DFT results

With transition-state theory on r2SCAN+rVV10 (no better than guessing on published processes), we obtain for the initial uptake of (1-ethyl-1,4-cyclohexadiene)(ethylbenzene)ruthenium after the inhibitor ethanol (100 Pa; a layer with a one-molecule gap in each cell wherever it stays) on uncovered TiN(100) compared with amorphous SiO₂ having an OH density of 4.1 nm⁻² (precursor at 10 Pa) (remark: this method missed its lab check on sticking probabilities; first steps on ideal surfaces, not a film's selectivity; one patch of a glass that a learned potential made; the limits are for a further step that takes 1 s or no time; the reference surface relaxed to a lower form; the slab has a lower form; this approach missed its lab check on selectivity; uptake on SiO2 is rough; uptake on TiN(100) may be too low) a lower end of the estimated range of log10 of the TiN(100) versus SiO₂ uptake-rate ratio at 150 °C of -45.9, a lower end of the estimated range of log10 of the TiN(100) versus SiO₂ uptake-rate ratio at 250 °C of -37.9, a lower end of the estimated range of log10 of the TiN(100) versus SiO₂ uptake-rate ratio at 350 °C of -31.9, an upper bound of the log10 uptake-rate ratio of TiN(100) to SiO₂ at 150 °C of -41.5, an upper bound of the log10 uptake-rate ratio of TiN(100) to SiO₂ at 250 °C of -30.7 and an upper bound of the log10 uptake-rate ratio of TiN(100) to SiO₂ at 350 °C of -24.3. With r2SCAN+rVV10, we obtain for the reaction AlMe3 → C3H8Al* + H* (by C-H scission; AlMe3 = trimethylaluminium) at a full inhibitor layer of aniline (bound by aniline → C6H6N* + ½ H2; 1.9 per nm²) on clean Ru(0001) (1.57 nm² cell) (remark: not checked against measurements; other bonds change too) an E(adsorbed products) − E(separated reactants) of -1.93 eV. With r²SCAN, we obtain for fcc Rh(100) with 7.8 C atoms per nm², deposited at random and annealed (mean of 2 samples, 116 Å² surface cell) an average Rh–C bond length between deposited atoms and the substrate of 2.04 Å. With PBEsol + transition-state theory with r2SCAN vibrations, we obtain for Ni2Si [Pnma] (0.2 at.% excess Ni) (remark: the same calculation in r2SCAN missed its lab check on diffusion in compounds; a lower path may exist) an E_a of the net-transport (non-tracer) diffusivity of Si along b at 300 °C of 1.64 eV, a base-10 logarithm of the net-transport diffusion coefficient of silicon along [010], as distinct from its tracer value, in cm²/s at 100 °C of -28.0, a base-10 logarithm of the net-transport diffusion coefficient of silicon along [010], as distinct from its tracer value, in cm²/s at 300 °C of -20.2 and a base-10 logarithm of the net-transport diffusion coefficient of silicon along [010], as distinct from its tracer value, in cm²/s at 400 °C of -18.1. With ωB97X-D3(BJ), we obtain for the gas-phase reaction H2O + cyclo[NHSiH2NHSiH2] → NH2SiH2NHSiH2OH (second reactant: a molecular model of a silazane ring of two Si; surface modeled: silicon nitride) (remark: a structure keeps a stray imaginary mode) a S(products) − S(reactants) at 298 K and 1 bar of -125.9 J/(mol K) and a ΔZPE of reaction of 13.0 kJ mol⁻¹. Calculations on the bond scission step MoONCl* → MoOCl* + N* on the Mo/N-terminated (001) facet of β-Mo₂N with RPBE//rev-vdW-DF2 yield a forward barrier E_a,fwd, referenced to the adsorbed reactant of 1.26 eV. With r2SCAN+rVV10, we obtain for the reaction Si4H10(g) → Si2H5* + Si2H5* (dissociative adsorption) at the two atoms of one dimer (bare Ge and bare Ge) on otherwise hydrogen-terminated Ge(001) 2x1 surface (2.56 nm² cell) (remark: not checked against measurements) an adsorption energy before reaction (negative if bound) of -0.66 eV and a product energy referenced to the separated reactants of -2.34 eV. Calculations on CH₂CH on Pt(111) with rev-vdW-DF2 yield a shortest C-Pt distance (adsorbate C, surface Pt) of 2.06 Å, a d(C–H) in the adsorbate of 1.10 Å and an intramolecular C–C bond length of the adsorbed species of 1.47 Å. With rev-vdW-DF2//r2SCAN+rVV10, we obtain for Ru(EtCp)2 adsorbed on bare α-MoO3(010) (coverage 0.77 per nm², intact) (remark: not checked against measurements; the gap nearly closes, so it's sensitive to the cell and method) an adsorption energy, negative when adsorption is favourable of -1.03 eV. With r²SCAN, we obtain for an H atom (neighbours Ga at 1.58 Å (which has 2 O); nearest O at 2.26 and 2.66 Å) at an O vacancy holding one H (charge 0; as H on metal; the missing O was bonded to 2 Ga; nearest metals Ga at 1.2 Å, Ga at 2.2 Å, Ga at 3.2 Å, Ga at 3.5 Å and Ga at 3.5 Å) in Ga₂O₃ (amorphous) (remark: not checked against measurements; a learned potential made the glass; this form is never the stable one in HSE06) an isotropic ¹H HFCC of 311 MHz, a ¹H A-tensor principal value (smallest by absolute value) of 307 MHz, a ¹H hyperfine interaction along the principal axis of second-strongest coupling of 312 MHz and a ¹H HFCC (largest-magnitude principal component) of 314 MHz. Calculations on P on Si's site next to interstitial H in β-Si3N4 [P63/m] (charge -1, spin 1/2, about C1 symmetry, nucleus: Si with 4 N at 1.74 to 1.75 Å, 3.0 Å from the atom with the most spin) with r2SCAN on HSE06 geometries (remark: this charge is never the stable one) yield an atomic spin population (Voronoi partitioning) of 0.008 electrons. With CCSD(T)//ωB97X-D3(BJ), we obtain for the gas-phase dissociative electron attachment e⁻ + RhF2(NH2) → RhF(NH2)⁻ + F (remark: not checked against measurements; a ground state's spin is unsure) a thermochemical threshold at 0 K of 1.38 eV.